optB88-vdW gives Zr5Se4 (I4/m) a ΔH_f of -1.17 eV per atom. PET-OMat-S (machine-learned potential) predicts that ZrTiFe2Ir2In2 (P-4m2) has a lowest optical-branch frequency at the BZ center (negative for an imaginary mode) of 81.87 1/cm. PET-OMat-S (machine-learned potential) predicts that kesterite copper zinc germanium sulfide (-2% axial strain in the [110] direction) has a ΔE vs. the undeformed cell of 2.312 meV atom⁻¹ and a uniaxial stress (+ tensile, − compressive) of -1.943 GPa. PET-OMat-S (machine-learned potential) gives TiNb3Co7Pt (R3m) a lowest optical-branch frequency at the BZ center (negative for an imaginary mode) of -49.78 1/cm. GGA-PBEsol predicts that CuAgHgSiSe2Te2 (C2) has a ΔH_f of -0.15 eV per atom. mTASK gives B6P5Sb (Cm) a hole effective mass (harmonic mean over directions) of 0.248 mₑ. r²SCAN gives CaSc2O4 (Fd-3m) a ΔH_f of -3.68 eV per atom. PET-OMat-S (machine-learned potential) predicts that MnPd7 (Cmmm) (remark: without LO-TO splitting) has a top zone-centre optical mode of 206 1/cm. MACE-MPA-0 (machine-learned potential) gives Na2Nb2Se3S (P3m1) an incompressibility of 74 GPa. EAM (force field) gives PtAgCu2 (Pmm2) a lowest optical-branch frequency at the BZ center (negative for an imaginary mode) of 52.71 1/cm. SevenNet-0+D3(BJ) (machine-learned potential) gives NaTiPO5 (C2/c) a volume per atom of 11.3 Å³ per atom. SevenNet-l3i5 (machine-learned potential) predicts that ZrSiS4 (I41/a) has an incompressibility of 86 GPa. r²SCAN gives SrNiGa2 (Cmcm) a ΔH_f of -0.46 eV per atom. rVV10+SOC gives HfTaSe3Te (P3m1) a calculated VBM–CBM gap of 0.00 eV. r2SCAN+D3(BJ) gives AlPbTe3 (P-31m) a volume per atom of 31.5 Å³ per atom. HSE predicts that MgZnNa4Si2Se8 (Amm2) (remark: doubtful) has a hole effective mass (harmonic mean over directions) of 1.036 mₑ. HSE gives LaSmRh4Si4 (Cmmm) an electronic DOS in a window of about ±0.2 eV centered on the Fermi energy of 0.349 states/eV per atom and a spin polarisation near the Fermi level of 9.65 %. PET-MAD-S 1.6 (machine-learned potential) gives K2HfPoO6 (Fm-3m) an aggregate compressional wave velocity V_P of 6.640 km/s, an aggregate shear-wave velocity V_S of 3.927 km/s and an elastic Debye temperature θ_D of 538.7 K. PET-OMat-S (machine-learned potential) predicts that Zr3In2Ga (P4/mmm) has an incompressibility of 94 GPa. MGGAC predicts that Al3GaSe6 (Cm) (+3% biaxial strain in the (001) plane) has an average electron effective mass of 0.49 mₑ. HSE gives CoPtPd2Si5 (P3m1) a calculated VBM–CBM gap of 0.00 eV. DFT-LDA gives RbCuMnTe2 (I-4m2) (-1.2% axial strain in the [001] direction) a maximum spin magnetic moment on a single atom of 4.005 Bohr magnetons. PET-MAD-S 1.6 (machine-learned potential) predicts that TaRu7 (Fm-3m) has an incompressibility of 250 GPa. HISS predicts that Ca2Sc3Se6 (C2/m) has a volume per atom of 24.3 Å³ per atom. B3LYP gives Ga2TaSbO8 (Cmmm) (at a pressure of 6 GPa) a calculated minimum vertical band gap of 3.905 eV. r²SCAN predicts that ScNiAl2 (Cmcm) (+2.4% axial strain in the [100] direction) has a lattice parameter a of 4.082 angstrom, a b-axis length of 9.472 angstrom, a c lattice constant of 6.581 angstrom, a density of 4.114 g cm⁻³, a mean nearest-neighbor separation of 2.454 angstrom and a shortest Ni–X distance (X in the first shell) of 2.407 angstrom. HSE predicts that Ba3In4O9 (R32) has a calculated minimum vertical band gap of 3.067 eV. MS1 predicts that Mg2Hg2SSe3 (P3m1) has an average electron effective mass of 0.07 mₑ. r²SCAN predicts that Fe2Rh3Ge (P-3m1) has a ΔH_f of -0.32 eV per atom. rev-vdW-DF2 predicts that ordered In0.5Ga0.5Se (P3m1) has a G_H of 15.56 GPa, a Young's modulus (Voigt–Reuss–Hill average) of 39.15 GPa, an elastic tensor component C11 of 71.58 GPa, an elastic tensor component C12 of 22.22 GPa and an elastic tensor component C13 of 11.18 GPa. GGA-PBEsol gives CsCdGaP2 (C2/m) an average electron effective mass of 0.16 mₑ. MACE-MPA-0+D3(BJ) (machine-learned potential) predicts that LiZrCoSi (F-43m) has an incompressibility of 196 GPa.